[ωB97M-V//ωB97X-D3(BJ)] gas-phase DEA pathway from GeH2(OH) to the fragment anion OH⁻ and its neutral counterpart GeH2 (remark: not checked against measurements): thermochemical onset at 0 K = 1.37 eV
[PBEsol ΔSCF on r²SCAN+rVV10 geometries] amorphous SiO2 with 4.1 OH per nm², C atom (in C3H8HfN; bonded to 3 H and N) of the adsorbed product of the step O-H* + (O)2Hf(NEtMe)2* → (O)3Hf(NEtMe)* + HNEtMe (earlier: Hf(NEtMe)4 binds at O-H and loses NEtMe as HNEtMe, then the grafted group loses NEtMe as HNEtMe to another O-H), coverage 0.69 per nm² (remark: its lab check passed, but had no case like this; one small patch, and a learned potential made the glass; the surface is metastable, as it has a lower form; the product may have lower forms): binding energy E_b of the carbon 1s level with respect to the vacuum level of the surface without adsorbates (calibrated to one measured line) = 291.28 eV
[ωB97X-D3(BJ)] gaseous ZnCl(OtBu), name: (tert-butoxo)chlorozinc: zero-point energy = 3.462 eV
[PBEsol on r²SCAN geometries] iridium [Fm-3m, #225], La_Ir at the (111) intrinsic stacking fault (remark: not checked against measurements): ΔE_seg (site adjacent to the fault plane, nearest position, negative = segregation favored) = -0.409 eV
[LDA on PBEsol geometries] titanium [P63/mmc, #194], phosphorus atoms randomly occupying titanium lattice sites, concentration of 3.1 per 100 host sites: N(E_F) = 1.0 states/(eV atom)
[DD-PBE0 on HSE06 geometries] baddeleyite-type hafnium(IV) oxide, Cr dopant on a Hf site, charge 0, spin 1, about C1 symmetry, nucleus: Hf with 7 O at 2.03 to 2.24 Å, 3.09 Å from the atom with the most spin (remark: hardly checked against measurements for such a metal; the isotropic part lacks core polarization): isotropic component of the ¹⁷⁷Hf hyperfine tensor = 14.6 MHz, dipolar ¹⁷⁷Hf hyperfine coupling constant T (A∥ = a_iso + 2T) = 0.70 MHz
[PBEsol] wurtzite-structure AlN containing 4.17 at.% magnesium and 2.08 at.% tantalum relative to total cations, zero stress, single Al45Mg2TaN48 SQS, lowest-energy unconstrained switching path found, 48 f.u. reversed (remark: not checked against measurements): polarization switching barrier = 85.8 meV per formula unit
[ωB97M-V/C-PCM//B3LYP-D4] cleavage of the Si–H bond in SiH(SiH3)2-H (Si cluster model) by aqueous HF2⁻, associative pathway, 2 additional explicit waters, etchant concentration 1 mol/L (remark: this method missed its lab check): Gibbs free energy barrier at 25 °C (largest rise from the reactants or any preceding minimum) = 78.3 kJ mol⁻¹, log10 of the per-bond transition state theory rate in s⁻¹ at 25 °C in 1 M etchant = -0.9
[ωB97M-V//ωB97X-D3(BJ)] gas-phase dissociation Ni(MeCp)H → NiH + MeCp (remark: not checked against measurements): bond cleavage energy at 0 K = 2.65 eV
[RPBE//rev-vdW-DF2] surface reaction HF(ads) → F(ads) + H(ads) on W(110): E_a from the adsorbed reactant = 0.14 eV, apparent activation energy relative to the gas-phase reactant = 0.10 eV
[optB88-vdW//r²SCAN+rVV10] amorphous Al2O3 with 7.2×10¹⁴ OH/cm², reaction Hf(NEtMe)4 → HfC12H32N4(H)* (in which the surface's O-H bond parts, with what it took from the surface in brackets; Hf(NEtMe)4 = tetrakis(ethylmethylamido)hafnium), lateral cell area: 2.22 nm² (remark: not checked against measurements; one patch of a glass that a learned potential made; the slab has a lower form): reaction energy to the adsorbed products, relative to the separated reactants = -2.61 eV
[r²SCAN+rVV10//rev-vdW-DF2] reaction Rh(CH3CH(CH2)CH3)F3* → Rh(CH3CH(CH2)CH3)F2* + F* on Al/Rh-terminated RhAl(110) (remark: the same calculation in rev-vdW-DF2 missed its lab check): E_a from the adsorbed reactant = 0.43 eV
[rev-vdW-DF2] BH3 adsorbed on bare Rh(111), coverage 1.01 per nm², intact: shortest bond from adsorbate B to surface Rh = 2.11 angstrom
[a collision-limit estimate on PBE0-D3(BJ) with Lindemann falloff] gas-phase reaction cyclo[CH2CH2CH2CH2CH2CH2] → cyclo[CH2CH2CH2CH2CH2CH] + H (remark: not checked against measurements): common logarithm of an upper bound to k in s⁻¹ at 300 °C, N2 bath gas at 100 Pa = -17.9
[B2GP-PLYP-D3(BJ)//ωB97X-D3(BJ)] the gas-phase dissociative electron attachment e⁻ + MnI(CO)4 → Mn(CO)4⁻ + I (remark: not checked against measurements; the double hybrid and the other functionals disagree): thermochemical onset at 0 K = -0.52 eV
[HSE06] polar orthorhombic (Pca21) Hf0.5Zr0.5O2 with Sn on 6.25% of the cation sites and uncompensated vacancies on 1.56% of the O sites, stress-free, one quasi-random Hf15Zr15Sn2O63 cell, single domain, axis 1 the long one and 3 along the polarization as counted from fluorite (remark: not checked against measurements): piezoelectric coefficient e33 = -1.39 C m⁻², piezoelectric coefficient e31 = -2.45 C m⁻², piezoelectric coefficient e32 = -1.76 C m⁻², piezoelectric coefficient e15 = -0.42 C m⁻², piezoelectric coefficient e24 = 0.53 C m⁻²
[optB88-vdW//r²SCAN+rVV10] bare Cu(111), reaction RuO4 → RuO4* (between the inhibitors) at a full inhibitor layer of 1-hexyne (bound by BuCCH → C6H9* + ½ H2; 6.1 per nm²), 1.48 nm² cell (remark: not checked against measurements; the adsorbed precursor is ionized, so this holds only at about one per cell; the inhibitors move aside, over an unknown barrier; the top may be a constrained point on the way into the layer): E_a from the adsorbed state = 1.37 eV
[optB88-vdW//r²SCAN+rVV10] bare TiN(100) slab, inhibitor layer of pyridine (bound by pyridine → C5H4N* + ½ H2), lateral cell area: 1.78 nm² (remark: r2SCAN+rVV10 missed its lab check on layers' densities and losses; its electronic state is in doubt): ΔE per molecule added, θ = 0 → 0.6 nm⁻² = -0.74 eV, ΔE per molecule added, θ = 0.6 → 1.1 nm⁻² = -0.84 eV, ΔE per molecule added, θ = 1.1 → 1.7 nm⁻² = -0.84 eV, ΔE per molecule added, θ = 1.7 → 2.2 nm⁻² = -0.88 eV, ΔE per molecule added, θ = 2.2 → 2.8 nm⁻² = -0.83 eV, ΔE per molecule added, θ = 2.8 → 3.4 nm⁻² = -0.89 eV
[LAK] F on O's site in a stack of monoclinic HfO2(010) between TiN(001) electrodes, distance to the outermost electrode plane 7.3 Å, interface 1, in HfO2 (monoclinic), coordination 3 Hf, sheet density 9.4×10¹³ cm⁻² (remark: one site in one model): defect charge state in electronic equilibrium with the electrode = 1 e, number of electrons donated to the metal gate by the defect, Bader partitioning = 0.44, net Bader charge of the F atom = -0.82 e
[LAK on r²SCAN geometries] amorphous InGaZnO4, O atom (bonded to 1 Ga and 3 Zn at 1.89 to 2.00 Å), defect-free, quenched sample 6 (remark: such values missed their lab check; a learned potential made the glass; the sign means little, as η is near 1): ¹⁷O NMR quadrupolar coupling parameter C_Q = 1.87 MHz
[HSE06 on r²SCAN geometries] In-Ga-Zn oxide (amorphous, 2:2:1 metal atomic ratio), O atom (bonded to 2 In, 1 Ga and 1 Zn; 3.40 Å from the defect) at interstitial H (charge -1; as a hydroxyl; nearest metals In at 2.5 Å, Zn at 2.5 Å, In at 2.9 Å, Zn at 3.0 Å and In at 3.2 Å) (remark: such values missed their lab check; a learned potential made the glass; metals trap two of the electrons, and in HSE06 such forms are almost never as stable as charge +1; includes a lasting rearrangement of the glass; the sign means little, as η is near 1): ¹⁷O NMR quadrupolar coupling parameter C_Q = 3.28 MHz
[r²SCAN+rVV10] ZrO2 in the non-polar Pbcn phase with Mo substituting on 12.5% of cation sites and cation vacancies on 6.25% of cation sites compensating the charge, unstressed, disorder represented by a single Zr26Mo4O64 quasirandom cell: effective coordination number of molybdenum = 5.0, mean interatomic distance from Mo to its bonded neighbors = 1.871 angstrom, effective coordination number of zirconium = 6.0, mean interatomic distance from Zr to its bonded neighbors = 2.114 angstrom, effective coordination number of oxygen = 2.7, mean interatomic distance from O to its bonded neighbors = 2.058 angstrom
[scalar-relativistic CCSD(T)] isolated system of one neutral magnesium atom and one neutral palladium atom, CM-frame energies, classical scattering off the repulsive wall of the lowest electronic state found (remark: not checked against measurements): momentum transfer cross-section σ_mt at a collision energy of 100 eV = 3.57 Å², momentum transfer cross-section σ_mt at a collision energy of 300 eV = 2.13 Å²
[rev-vdW-DF2] the reaction CH3CH(CH3)NCHCHN* → CH3CH(CH3)NCHCH* + N* on Ni/Si-terminated NiSi(111) (remark: not checked against measurements): reaction energy with each species adsorbed separately = -0.70 eV